Calculated properties

monoclinic SnPdSe₄ (#12) / r²SCAN+rVV10 / monolayer electron affinity 5.24 eV / out-of-plane distance between a layer's outermost nuclei 3.02 angstrom / interlayer spacing in the crystal 5.72 angstrom / minimum interlayer atom–atom distance 3.55 angstrom
rhombohedral Be₂PbTl₂F₈ (#166) / r²SCAN+rVV10 / monolayer electron affinity 1.26 eV / out-of-plane distance between a layer's outermost nuclei 5.50 angstrom / monolayer strain on release from the crystal -0.7 % / interlayer spacing in the crystal 7.26 angstrom / minimum interlayer atom–atom distance 3.09 angstrom
InTe (P63/mmc) / r²SCAN+rVV10 / monolayer electron affinity 3.73 eV / out-of-plane distance between a layer's outermost nuclei 5.55 angstrom / monolayer strain on release from the crystal -0.2 % / interlayer spacing in the crystal 8.94 angstrom / minimum interlayer atom–atom distance 4.21 angstrom
monoclinic C₁₀H₁₄Cu₂I₂N₄Se₂ (#14) / r²SCAN+rVV10 / monolayer electron affinity 0.57 eV / out-of-plane distance between a layer's outermost nuclei 10.63 angstrom / interlayer spacing in the crystal 9.54 angstrom / minimum interlayer atom–atom distance 2.47 angstrom